DFT results

Q: What does DFT (LDA) give for PbBi2ZrO6 in R3?
A: The D_calc is 8.946 g/cc, the ⟨dNN⟩ is 2.175 Å, the lattice constant a is 5.980 Å, the c-axis lattice parameter is 14.61 Å and the average of the 6 shortest interatomic distances from the Zr site is 2.113 Å.